DFT results

RPBE//rev-vdW-DF2 predicts that Mo(C6H6)2* → Mo(C6H6)* + C6H6* on silicon-terminated tetragonal MoSi2(112) with 4.8 preadsorbed CH3/nm² (lateral cell area: 1.65 nm²) (remark: the barrier may be too high, as the path starts above the reactants' lowest state; the layer rearranges into a higher form than its reference, and a lower one may exist; the path may rise further; only an estimate, as no saddle converged; the reactant is unbound in this method, so this means little) has an activation energy from the adsorbed reactant of 2.33 eV. optB88-vdW//rev-vdW-DF2 predicts that the reaction CH2OH* → CH2* + OH* on Al/Cu-terminated θ-CuAl2(101) (remark: the same calculation in rev-vdW-DF2 missed its lab check) has an activation energy from the adsorbed reactant of 0.65 eV. r²SCAN+rVV10//rev-vdW-DF2 predicts that the reaction Ta(NH2)(Cp)* → Ta(NH2)* + (Cp)* on N-terminated ε-TaN(10-11) (remark: the same calculation in rev-vdW-DF2 missed its lab check; the saddle has no imaginary mode on a rigid slab; the surface itself rearranges) has an activation energy from the adsorbed reactant of 2.53 eV. r²SCAN+rVV10//rev-vdW-DF2 predicts that the reaction Ti(CH3)Cl3* → TiCl3* + CH3* on Al-terminated γ-TiAl(110) precovered with 6.6 C2H5 per nm² (lateral cell area: 1.37 nm²) (remark: the same calculation in rev-vdW-DF2 missed its lab check on clean surfaces' barriers; the surface itself rearranges; an adsorbed state may be short-lived; the barrier may be far too high, as the path may not begin at the reactant's lowest pose; the energy of spin polarization is rev-vdW-DF2's; the layer rearranges into a higher form than its reference, and a lower one may exist; may include a further rebuilding of the surface; the slab's lower magnetic state isn't used) has an activation energy from the adsorbed reactant of 2.91 eV. r²SCAN+rVV10//rev-vdW-DF2 gives the reaction Al(CH2CHCH2)I2* → Al(CH2CHCH2)I* + I* on Al-terminated NiAl(100) (remark: the same calculation in rev-vdW-DF2 missed its lab check) an activation energy from the adsorbed reactant of 0.08 eV and an apparent activation barrier, referenced to the gas-phase reactant of -3.86 eV. r²SCAN+rVV10//rev-vdW-DF2 gives the reaction Ni(EtCp)2* → Ni(cyclo[C(CHCH3)CHCHCHCH])(EtCp)* + H* on Ni/Si-terminated NiSi(111) precovered with 2.6 H per nm² (lateral cell area: 1.54 nm²) (remark: the same calculation in rev-vdW-DF2 missed its lab check on clean surfaces' barriers) an activation energy from the adsorbed reactant of 0.99 eV and a difference in gas-referenced transition-state energy between the covered and clean surfaces (covered − clean) of 0.40 eV. RPBE//rev-vdW-DF2 predicts that BH2OC(CF3)(CHC(CF3)(O))(a) → BHOC(CF3)(CHC(CF3)(O))(a) + H(a) on copper(111) (remark: a lower, chelated state may have been missed; the reactant is unbound in this method, so this means little) has an activation energy from the adsorbed reactant of 1.19 eV. rev-vdW-DF2 gives the elementary step SiClF3* + * → SiClF2* + F* on Mo5Si3(110) with Si termination (remark: this method missed its lab check; DFT didn't follow the whole path) an activation energy from the adsorbed reactant of 0.79 eV and an apparent activation barrier, referenced to the gas-phase reactant of 0.52 eV. rev-vdW-DF2 predicts that the reaction Al(dmap)Cl2* → Al(dmap)Cl* + Cl* on Al/Cu-terminated η2-CuAl(001) (axes b < c < a) (dmap: 1-dimethylamino-2-propoxide) (remark: this method missed its lab check) has an activation energy from the adsorbed reactant of 0.16 eV and an apparent activation barrier, referenced to the gas-phase reactant of -1.84 eV. r²SCAN+rVV10//rev-vdW-DF2 gives the reaction Si(CH3)2(N(C(CH3)(NCH(CH3)2))(CH(CH3)2))* → Si(CH3)(N(C(CH3)(NCH(CH3)2))(CH(CH3)2))* + CH3* on Co(0001) (remark: the same calculation in rev-vdW-DF2 missed its lab check; its magnetic state may differ from rev-vdW-DF2's) an activation energy from the adsorbed reactant of 0.96 eV. RPBE//rev-vdW-DF2 gives the reaction N2H4* → 2 NH2* on Mo(110) precovered with 2.7 N(CH3)2 per nm² (1.12 nm² cell) an activation energy from the adsorbed reactant of 0.18 eV, a reverse activation barrier from the separately adsorbed products of 3.12 eV and a difference in gas-referenced transition-state energy between the covered and clean surfaces (covered − clean) of 0.36 eV. rev-vdW-DF2 predicts that the reaction Hf(NH2)CpCl2* → HfCp(NH)Cl2* + H* on Hf/N-terminated HfN(100) (remark: this method missed its lab check; the barrier may be too low, as DFT didn't follow the whole path) has an activation energy from the adsorbed reactant of 1.34 eV. r²SCAN+rVV10//rev-vdW-DF2 gives the reaction HCOOH* → HCO* + OH* on Ru(0001) precovered with 5.9 O per nm² (1.02 nm² cell) (remark: the same calculation in rev-vdW-DF2 missed its lab check on clean surfaces' barriers; the barrier may be too high, as the path starts above the reactants' lowest state) an activation energy from the adsorbed reactant of 0.89 eV, a reverse activation barrier from the separately adsorbed products of 0.84 eV and a difference in gas-referenced transition-state energy between the covered and clean surfaces (covered − clean) of 0.47 eV. rev-vdW-DF2 predicts that Si3H8* → SiH3SiHSiH3* + H* on Co/Si-terminated CoSi(100) with 3.4 preadsorbed CH2CHCH2 per nm² (lateral cell area: 1.17 nm²) (remark: this method missed its lab check on clean surfaces' barriers; the layer rearranges into a higher form than its reference, and a lower one may exist; it may split as it lands) has an activation energy from the adsorbed reactant of 0.42 eV. RPBE//rev-vdW-DF2 gives the dissociation of Co(CO)3(NO)* into Co(CO)3* and NO* on the Si-terminated CoSi2(111) slab precovered by N(CH3)2 at 2.7 per nm² (lateral cell area: 1.12 nm²) (remark: DFT didn't follow the whole path; the reactant is unbound in this method, so this means little) an activation energy from the adsorbed reactant of 0.95 eV. rev-vdW-DF2 gives the elementary step Al(CH3)3Cl* + * → Al(CH3)3* + Cl* on Ni2Al3(10-11) with Al termination (remark: this method missed its lab check; the saddle has no imaginary mode on a rigid slab; an earlier saddle may be higher) an activation energy from the adsorbed reactant of 0.14 eV. rev-vdW-DF2 gives decomposition of CH4* to CH3* + H* on Al/Ir-terminated IrAl(110) preloaded with 7.8 CH3/nm² (lateral cell area: 1.02 nm²) (remark: this method missed its lab check on clean surfaces' barriers; the barrier may be too high, as the path starts above the reactants' lowest state) an activation energy from the adsorbed reactant of 1.88 eV, a reverse activation barrier from the separately adsorbed products of 0.65 eV, an apparent activation barrier, referenced to the gas-phase reactant of 1.77 eV and a difference in gas-referenced transition-state energy between the covered and clean surfaces (covered − clean) of 1.24 eV. rev-vdW-DF2 predicts that Rh(cod)(Cp)* → Rh(cyclo[CH2CH2CHCHCH2CHCHCH])(Cp)* + H* on Rh(100) (cod: 1,5-cyclooctadiene) (remark: this method missed its lab check) has an activation energy from the adsorbed reactant of 1.06 eV and an apparent activation barrier, referenced to the gas-phase reactant of -0.91 eV. RPBE//rev-vdW-DF2 gives SiHCl3* → SiHCl2* + Cl* on I-precovered, Si-terminated NbSi2(10-12) (5.2 I/nm²) (lateral cell area: 1.53 nm²) (remark: the surface itself rearranges; the reactant is unbound in this method, so this means little) an activation energy from the adsorbed reactant of 2.19 eV. r²SCAN+rVV10//rev-vdW-DF2 gives the surface reaction Si2H6(ads) → 2 SiH3(ads) on Ir(111) with 3.1 preadsorbed acetylacetonate ligands per nm² (1.61 nm² cell, acac: acetylacetonate) (remark: the same calculation in rev-vdW-DF2 missed its lab check on clean surfaces' barriers; it may split as it lands; the layer has a lower arrangement that the search missed; the layer rearranges into a higher form than its reference, and a lower one may exist; the search may have missed a lower arrangement of the layer; the path may rise further; only an estimate, as no saddle converged) an activation energy from the adsorbed reactant of 0.45 eV. RPBE//rev-vdW-DF2 gives AlCl3* → AlCl2* + Cl* on I-precovered, Al-terminated Al3Ti(110) (6.4 I/nm²) (lateral cell area: 1.4 nm²) (remark: an adsorbed state may be short-lived; the layer has a lower arrangement that the search missed; the saddle has no imaginary mode on a rigid slab; getting through the layer probably has a higher barrier; the saddle is mainly another motion than the bond's breaking) an activation energy from the adsorbed reactant of 2.56 eV. RPBE//rev-vdW-DF2 predicts that the reaction Ti(N(CH3)2)2Cl2* → Ti(N(CH3)2)2Cl* + Cl* on Si-terminated C54-TiSi2(111) precovered with 7.3 CH3 per nm² (lateral cell area: 1.36 nm²) (remark: the surface itself rearranges; the layer rearranges into a lower form than its reference; an adsorbed state may be short-lived; the layer has a lower arrangement that the search missed; counts from the reactant's rearranged layer; the top may be too high, as its layer is in a higher form than the reactant's; may include a further rebuilding of the surface; the reactant is unbound in this method, so this means little) has an activation energy from the adsorbed reactant of 2.56 eV. optB88-vdW//rev-vdW-DF2 predicts that the reaction Ti(CH3)Cl2* → Ti(CH3)Cl* + Cl* on Si/Ti-terminated Ti5Si3(0001) (remark: the same calculation in rev-vdW-DF2 missed its lab check; the program warned about an electronic state) has an activation energy from the adsorbed reactant of 0.38 eV. optB88-vdW//rev-vdW-DF2 predicts that the dissociation of adsorbed CH3Br into adsorbed CH3 and Br on W(110) (remark: the same calculation in rev-vdW-DF2 missed its lab check) has an activation energy from the adsorbed reactant of 0.29 eV and an apparent activation barrier, referenced to the gas-phase reactant of -0.55 eV. RPBE//rev-vdW-DF2 predicts that *CH3C(O)CHC(CH2)O → *CH2C(O)CHC(CH2)O + *H on the Al/Ru-terminated RuAl(110) facet has an activation energy from the adsorbed reactant of 0.47 eV. r²SCAN+rVV10//rev-vdW-DF2 gives the surface reaction Si2Cl6* → SiCl2SiCl3* + Cl* over IrSi(011), Si-terminated, axes b < a < c, with a preadsorbed F density of 5.1 per nm² (lateral cell area: 1.57 nm²) (remark: the same calculation in rev-vdW-DF2 missed its lab check on clean surfaces' barriers; the saddle has no imaginary mode on a rigid slab) an activation energy from the adsorbed reactant of 1.48 eV and an apparent activation barrier, referenced to the gas-phase reactant of 0.80 eV. rev-vdW-DF2 predicts that the reaction W(CH3)* → W* + CH3* on Si-terminated tetragonal WSi2(112) precovered with 14.5 Si per nm² (lateral cell area: 1.24 nm²) (remark: this method missed its lab check on clean surfaces' barriers; the surface itself rearranges; the search may have missed a lower arrangement of the layer) has an activation energy from the adsorbed reactant of 0.62 eV. RPBE//rev-vdW-DF2 predicts that the surface reaction RhCl(CO)2(ads) → RhCl(CO)(ads) + CO(ads) on Al/Rh-terminated RhAl(110) with preadsorbed Rh at a coverage of 15.8 nm⁻² (lateral cell area: 1.01 nm²) (remark: the surface itself rearranges) has an activation energy from the adsorbed reactant of 0.21 eV and an apparent activation barrier, referenced to the gas-phase reactant of -2.27 eV. rev-vdW-DF2 gives the reaction cyclo[C(CH3)N(CH3)SiN(CH3)]* → SiN(C(CH3)(NCH3))(CH3)* on Ni(111) (remark: this method missed its lab check) an activation energy from the adsorbed reactant of 0.41 eV. optB88-vdW//rev-vdW-DF2 predicts that the reaction cyclo[C(CH3)CH2CH2CHCH]* → MeCpH* + H* on Al-terminated D023-ZrAl3(110) (MeCpH: 1-methylcyclopentadiene) (remark: the same calculation in rev-vdW-DF2 missed its lab check) has an activation energy from the adsorbed reactant of 1.26 eV. rev-vdW-DF2 predicts that the reaction SiOCH3* → CH3O* + Si* on Si-terminated ZrSi2(021) (axes c < a < b) (remark: this method missed its lab check) has an activation energy from the adsorbed reactant of 1.05 eV. RPBE//rev-vdW-DF2 predicts that the reaction Hf(N(CH3)2)3(Cp)* → Hf(N(CH3)2)2(Cp)* + N(CH3)2* on Si-terminated HfSi(210) (axes b < c < a) (remark: DFT didn't follow the whole path; the reactant is unbound in this method, so this means little) has an activation energy from the adsorbed reactant of 0.63 eV.